rubidium nickel chloride (Rb₃Ni₂Cl₈) (#5)
functional: r2SCAN+U+rVV10
Rb 4p PDOS per atom integrated over occupied states: 6.0
centre of gravity of the occupied Rb 4p states with respect to the Fermi energy: -9.05 eV
Ni 3d PDOS per atom integrated over occupied states: 8.1
centre of gravity of the occupied Ni 3d states with respect to the Fermi energy: -3.96 eV
Cl 3p PDOS per atom integrated over occupied states: 5.6
centre of gravity of the occupied Cl 3p states with respect to the Fermi energy: -1.83 eV

potassium lanthanum yttrium oxide (K₃La₂YO₆) (#12)
functional: r²SCAN
nearest-neighbour Y–O distance: 2.32 angstrom
nearest-neighbour La–O distance: 2.45 angstrom
nearest-neighbour K–O distance: 2.79 angstrom